## amorphous InGaZnO4 (cooled at 3 K/ps), metal with a share of the trapped electrons at an O vacancy (charge 0)
LAK ΔSCF on r2SCAN geometries results
remark: not checked against measurements; a learned potential made the glass
core-level Ga 2p binding-energy shift (relative to its element's mean in the defect-free film, mean over 19 sites where that is Ga): -0.42 eV
core-level Ga 2p binding-energy shift (relative to its element's mean in the defect-free film, lowest of 19 sites where that is Ga): -0.93 eV
core-level Ga 2p binding-energy shift (relative to its element's mean in the defect-free film, highest of 19 sites where that is Ga): 0.11 eV
scatter (1σ) of the core-level Ga 2p binding-energy shift (over 19 sites where that is Ga): 0.28 eV